1. LiTiSe2 [P-3m1], at 4 GPa: SCAN+rVV10 volume 17.1 Å³/atom
2. Ca2Fe2Pb2C [C2/m], (001) biaxial strain, ε = -3%: DFT-PBEsol volume 19.2 Å³/atom